Task: estimate the transition-state theory on RPBE//r2SCAN+rVV10 result for the etch step (*Si)Si(OH)3 + H2O(g) + H2O(g) → *SiH + H2O(g) + Si(OH)4(g) (H2O breaking the last Si-Si back bond, with a second H2O as the proton's relay; once the site has reacted with 2 H2O) on hydrogen-terminated silicon (111) with one Si-H bond per top-layer atom (1.15 nm² slab model) (remark: r2SCAN+rVV10 missed its lab check on barriers).
Answer: log10 of the rate constant of crossing the barrier in s⁻¹ (from an intermediate, 25 °C) -13.4, log10 of the rate constant of crossing the barrier in s⁻¹ (from an intermediate, 250 °C) -3.0 and log10 of the rate constant of crossing the barrier in s⁻¹ (from an intermediate, 600 °C) 2.5

Q: What does transition-state theory on HSE06-D3(BJ)//r2SCAN+rVV10 with a ωB97M-V cluster correction give for the etch step (*NH)(*O)2SiF + HF(g) + NH3(g) → (*NH)(*O)SiF2 + *OH + NH3(g) (HF breaking the Si-O back bond, with NH3 as the proton's relay; NH in place of one of the site's O neighbours) on hydroxylated α-cristobalite SiO2(101) (4.9 OH/nm², single silanols) (1.63 nm² slab model) (remark: r2SCAN+rVV10 missed its lab check on barriers; a barrierless path may exist; a lower adsorbed state, with the proton already passed, may exist; the products lie above the transition state; the saddle may be that of another motion)?
A: The log10 of the rate constant of crossing the barrier in s⁻¹ (from the adsorbed state, 25 °C) is -5.9, the log10 of the rate constant of crossing the barrier in s⁻¹ (from the adsorbed state, 250 °C) is 2.0 and the log10 of the rate constant of crossing the barrier in s⁻¹ (from the adsorbed state, 600 °C) is 6.2.